DFT results

An O atom (bonded to 1 Ga and 3 Zn; 3.60 Å from the defect) at an O vacancy (charge 0; the missing O was bonded to 2 Ga and 1 Zn; nearest metals Ga at 1.2 Å, Ga at 1.7 Å, Zn at 2.7 Å, Ga at 3.1 Å and Zn at 3.3 Å) in amorphous Ga-Zn oxide (Ga:Zn = 1:1) was studied in r2SCAN meta-GGA (remark: such values missed their lab check; a learned potential made the glass), where its quadrupole coupling C_Q of ¹⁷O equals -3.68 MHz and its field-gradient asymmetry η equals 0.47.
Within r2SCAN meta-GGA, an O atom (bonded to 3 Ga; 2.67 Å from the defect) at an O vacancy with one H 3.0 Å away (charge -1; as H on metal; the missing O was bonded to 3 Ga; the metals nearest to the vacant site are Ga at 1.5 Å, Ga at 1.8 Å, Ga at 2.3 Å, Ga at 3.2 Å and Ga at 3.5 Å) in amorphous Ga2O3 (remark: such values missed their lab check; a learned potential made the glass; metals trap two of the electrons) is found to have a quadrupole coupling C_Q of ¹⁷O of 6.60 MHz and a field-gradient asymmetry η of 0.39.
An O atom (bonded to 1 In and 2 Ga; to 1 In and 3 Ga without the defect; 2.06 Å from the defect) at an O vacancy holding one H (charge -1; as H on metal; the missing O was bonded to 2 Ga and 1 Zn; nearest metals Ga at 1.4 Å, Zn at 1.9 Å, Ga at 2.3 Å, Ga at 3.0 Å and Zn at 3.4 Å) in non-crystalline InGaZnO4 was studied in r2SCAN meta-GGA (remark: such values missed their lab check; a learned potential made the glass; it may ionize in a larger cell; metals trap two of the electrons, and in HSE06 such forms are almost never as stable as charge +1), where its quadrupole coupling C_Q of ¹⁷O equals 2.07 MHz and its field-gradient asymmetry η equals 0.52.
Within r2SCAN meta-GGA, an O atom (bonded to 3 In and 1 Zn; 3.40 Å from the defect) at an O vacancy holding two H (charge +2; as one H on metal and a hydroxyl; the missing O was bonded to 3 In; nearest metals In at 1.9 Å, In at 2.2 Å, In at 2.7 Å, In at 3.1 Å and In at 3.3 Å) in non-crystalline In-Zn oxide of metal composition In:Zn = 5:1 (remark: such values missed their lab check; a learned potential made the glass) is found to have a quadrupole coupling C_Q of ¹⁷O of -2.14 MHz and a field-gradient asymmetry η of 0.53.
Within r2SCAN meta-GGA, an O atom (bonded to 1 In and 2 Ga; 2.82 Å from the defect) at interstitial H (charge -1; as a hydroxyl; nearest metals Ga at 2.5 Å, Ga at 2.5 Å, Ga at 2.5 Å, Ga at 2.6 Å and In at 2.8 Å) in amorphous In-Ga oxide (In:Ga = 1:2) (remark: such values missed their lab check; a learned potential made the glass; metals trap two of the electrons, and in HSE06 such forms are almost never as stable as charge +1; includes a lasting rearrangement of the glass) is found to have a quadrupole coupling C_Q of ¹⁷O of 2.71 MHz and a field-gradient asymmetry η of 0.28.
An O atom (bonded to 4 In; 2.53 Å from the defect) at interstitial H (charge -1; as a hydroxyl; nearest metals In at 2.5 Å, In at 2.6 Å, In at 2.7 Å, In at 2.8 Å and In at 2.9 Å) in non-crystalline In2O3 was studied in r2SCAN meta-GGA (remark: such values missed their lab check; a learned potential made the glass; it may ionize in a larger cell; metals trap two of the electrons, and in HSE06 such forms are almost never as stable as charge +1; includes a lasting rearrangement of the glass; the sign means little, as η is near 1), where its quadrupole coupling C_Q of ¹⁷O equals 2.42 MHz and its field-gradient asymmetry η equals 0.95.
Within r2SCAN meta-GGA, an O atom (bonded to 2 In and 1 Ga; 3.94 Å from the defect) at an O vacancy (charge 0; the missing O was bonded to 3 In; nearest metals In at 1.7 Å, In at 2.0 Å, In at 2.3 Å, Ga at 3.0 Å and Ga at 3.5 Å) in amorphous In-Ga-Zn oxide (In:Ga:Zn = 3:2:1) (remark: such values missed their lab check; a learned potential made the glass) is found to have a quadrupole coupling C_Q of ¹⁷O of 5.20 MHz and a field-gradient asymmetry η of 0.31.
Within r2SCAN meta-GGA, an O atom (bonded to 1 In, 1 Ga and 1 Zn; 3.51 Å from the defect) at interstitial H (charge -1; as a hydroxyl; nearest metals Zn at 2.3 Å, Ga at 2.5 Å, In at 2.7 Å, In at 3.0 Å and Ga at 3.1 Å) in a-In–Ga–Zn–O with cation ratio In:Ga:Zn = 2:3:1 (remark: such values missed their lab check; a learned potential made the glass; it may ionize in a larger cell; metals trap two of the electrons, and in HSE06 such forms are almost never as stable as charge +1; includes a lasting rearrangement of the glass) is found to have a quadrupole coupling C_Q of ¹⁷O of 3.87 MHz and a field-gradient asymmetry η of 0.74.
Within LAK on r2SCAN geometries, an O atom (bonded to 1 In, 1 Ga and 1 Zn; 3.89 Å from the defect) at an O vacancy (charge +2; the missing O was bonded to 1 In and 2 Ga; nearest metals Ga at 2.1 Å, In at 2.1 Å, Ga at 2.6 Å, Ga at 3.0 Å and In at 3.5 Å) in amorphous In-Ga-Zn oxide (In:Ga:Zn = 1:4:1) (remark: such values missed their lab check; a learned potential made the glass) is found to have a quadrupole coupling C_Q of ¹⁷O of 4.67 MHz.
Within r2SCAN meta-GGA, an O atom (bonded to 1 In and 2 Ga; 2.53 Å from the defect) at interstitial H (charge +1; as a hydroxyl; nearest metals In at 2.7 Å, In at 2.7 Å, In at 2.8 Å, Ga at 3.0 Å and Ga at 3.4 Å) in non-crystalline In-Ga oxide of metal composition In:Ga = 1:1 (remark: such values missed their lab check; a learned potential made the glass) is found to have a quadrupole coupling C_Q of ¹⁷O of 5.87 MHz and a field-gradient asymmetry η of 0.57.
An O atom (bonded to 1 Ga and 2 Zn; 3.54 Å from the defect) at interstitial H (charge -1; as a hydroxyl; nearest metals Ga at 2.4 Å, Ga at 2.6 Å, Zn at 2.6 Å, Zn at 2.8 Å and Zn at 3.0 Å) in non-crystalline Ga-Zn oxide of metal composition Ga:Zn = 1:2 was studied in r2SCAN meta-GGA (remark: such values missed their lab check; a learned potential made the glass; metals trap two of the electrons, and in HSE06 such forms are almost never as stable as charge +1), where its quadrupole coupling C_Q of ¹⁷O equals 4.49 MHz and its field-gradient asymmetry η equals 0.44.
Within LAK on r2SCAN geometries, an O atom (bonded to 3 Zn; 3.10 Å from the defect) at an O vacancy (charge 0; the missing O was bonded to 1 Ga and 3 Zn; nearest metals Ga at 1.6 Å, Zn at 1.7 Å, Zn at 1.8 Å, Zn at 2.7 Å and Zn at 3.0 Å) in a-In–Ga–Zn–O with cation ratio In:Ga:Zn = 1:3:6 (remark: such values missed their lab check; a learned potential made the glass) is found to have a quadrupole coupling C_Q of ¹⁷O of 4.98 MHz.
An O atom (bonded to 4 In at 2.08 to 2.32 Å) in a-In–Ga–Zn–O with cation ratio In:Ga:Zn = 5:1:6 (quenched structure 6, no defects) was studied in r2SCAN meta-GGA (remark: such values missed their lab check; a learned potential made the glass), where its quadrupole coupling C_Q of ¹⁷O equals 1.89 MHz and its field-gradient asymmetry η equals 0.36.
An O atom (bonded to 3 In and 1 Zn; 2.76 Å from the defect) at an O vacancy (charge +2; the missing O was bonded to 2 In and 2 Zn; nearest metals Zn at 2.1 Å, In at 2.4 Å, Zn at 2.5 Å, In at 2.7 Å and In at 3.2 Å) in non-crystalline In-Zn oxide of metal composition In:Zn = 2:1 was studied in LAK on r2SCAN geometries (remark: such values missed their lab check; a learned potential made the glass), where its quadrupole coupling C_Q of ¹⁷O equals -2.29 MHz.
Within LAK on r2SCAN geometries, an O atom (bonded to 4 Zn; 3.09 Å from the defect) at an O vacancy holding one H (charge +1; as H on metal; the missing O was bonded to 4 Zn; nearest metals Zn at 1.8 Å, Zn at 1.9 Å, Zn at 2.6 Å, Zn at 2.7 Å and Zn at 3.1 Å) in non-crystalline Ga-Zn oxide of metal composition Ga:Zn = 1:5 (remark: such values missed their lab check; a learned potential made the glass) is found to have a quadrupole coupling C_Q of ¹⁷O of -2.53 MHz.
An O atom (bonded to 3 Ga and 1 Zn; 3.32 Å from the defect) at interstitial H (charge -1; as a hydroxyl; nearest metals Ga at 2.4 Å, Zn at 2.5 Å, Zn at 2.5 Å, Ga at 2.6 Å and Ga at 2.7 Å) in non-crystalline Ga-Zn oxide of metal composition Ga:Zn = 5:1 was studied in r2SCAN meta-GGA (remark: such values missed their lab check; a learned potential made the glass; metals trap two of the electrons; includes a lasting rearrangement of the glass), where its quadrupole coupling C_Q of ¹⁷O equals -3.65 MHz and its field-gradient asymmetry η equals 0.61.
An O atom (bonded to 3 Ga; 3.33 Å from the defect) at an O vacancy (charge +2; the missing O was bonded to 2 Ga and 2 Zn; nearest metals Ga at 2.1 Å, Zn at 2.2 Å, Ga at 2.4 Å, Ga at 3.5 Å and Zn at 3.5 Å) in non-crystalline Ga-Zn oxide of metal composition Ga:Zn = 2:1 was studied in LAK on r2SCAN geometries (remark: such values missed their lab check; a learned potential made the glass; includes a lasting rearrangement of the glass), where its quadrupole coupling C_Q of ¹⁷O equals 5.58 MHz.
An O atom (bonded to 1 In and 2 Ga; 3.62 Å from the defect) at an O vacancy (charge +2; the missing O was bonded to 1 In, 1 Ga and 1 Zn; nearest metals Zn at 2.4 Å, Ga at 2.8 Å, In at 2.9 Å, Ga at 3.1 Å and Ga at 3.2 Å) in amorphous In-Ga-Zn oxide (In:Ga:Zn = 1:2:1) was studied in HSE06 on r2SCAN geometries (remark: such values missed their lab check; a learned potential made the glass), where its quadrupole coupling C_Q of ¹⁷O equals 5.30 MHz.
Within r2SCAN meta-GGA, an O atom (bonded to 1 In, 1 Ga and 1 Zn; 3.60 Å from the defect) at interstitial H (charge -1; as a hydroxyl; nearest metals Zn at 2.3 Å, Zn at 2.4 Å, Zn at 2.5 Å, Zn at 2.6 Å and In at 2.8 Å) in a-In–Ga–Zn–O with cation ratio In:Ga:Zn = 2:1:3 (remark: such values missed their lab check; a learned potential made the glass; metals trap two of the electrons, and in HSE06 such forms are almost never as stable as charge +1; includes a lasting rearrangement of the glass) is found to have a quadrupole coupling C_Q of ¹⁷O of -4.08 MHz and a field-gradient asymmetry η of 0.84.
Within LAK on r2SCAN geometries, an O atom (bonded to 2 In and 2 Zn; 3.45 Å from the defect) at an O vacancy (charge +2; the missing O was bonded to 4 In; nearest metals In at 2.3 Å, In at 2.5 Å, In at 2.7 Å, In at 2.8 Å and Zn at 3.1 Å) in non-crystalline In-Zn oxide of metal composition In:Zn = 1:1 (remark: such values missed their lab check; a learned potential made the glass; includes a lasting rearrangement of the glass) is found to have a quadrupole coupling C_Q of ¹⁷O of 1.83 MHz.
Within r2SCAN meta-GGA, an O atom (bonded to 1 In and 3 Zn; 2.74 Å from the defect) at interstitial H (charge -1; as H on metal; nearest metals Zn at 1.6 Å, Zn at 1.9 Å, In at 2.2 Å, Zn at 3.0 Å and In at 3.4 Å) in non-crystalline In-Zn oxide of metal composition In:Zn = 1:2 (remark: such values missed their lab check; a learned potential made the glass; usually not the lowest form at this charge) is found to have a quadrupole coupling C_Q of ¹⁷O of 3.28 MHz and a field-gradient asymmetry η of 0.13.
Within LAK on r2SCAN geometries, an O atom (bonded to 1 In, 2 Ga and 1 Zn; to 1 In, 1 Ga and 1 Zn without the defect; 3.15 Å from the defect) at interstitial H (charge -1; as H on metal; nearest metals Zn at 1.6 Å, Ga at 1.8 Å, In at 3.1 Å, In at 3.3 Å and In at 3.3 Å) in a-In–Ga–Zn–O with cation ratio In:Ga:Zn = 3:1:1 (remark: such values missed their lab check; a learned potential made the glass; usually not the lowest form at this charge) is found to have a quadrupole coupling C_Q of ¹⁷O of -1.47 MHz.
An O atom (bonded to 2 In and 1 Ga; 3.43 Å from the defect) at interstitial H (charge +1; as a hydroxyl; nearest metals In at 2.5 Å, In at 2.6 Å, Ga at 2.6 Å, In at 3.0 Å and In at 3.3 Å) in non-crystalline In-Ga oxide of metal composition In:Ga = 2:1 was studied in HSE06 on r2SCAN geometries (remark: such values missed their lab check; a learned potential made the glass), where its quadrupole coupling C_Q of ¹⁷O equals 5.70 MHz.
An O atom (bonded to 1 In and 2 Ga; 2.31 Å from the defect) at an O vacancy (charge +2; the missing O was bonded to 1 In and 2 Ga; nearest metals Ga at 1.7 Å, Ga at 2.3 Å, In at 2.5 Å, Ga at 3.0 Å and Ga at 3.2 Å) in amorphous In-Ga oxide (In:Ga = 1:5) was studied in HSE06 on r2SCAN geometries (remark: such values missed their lab check; a learned potential made the glass), where its quadrupole coupling C_Q of ¹⁷O equals 5.39 MHz.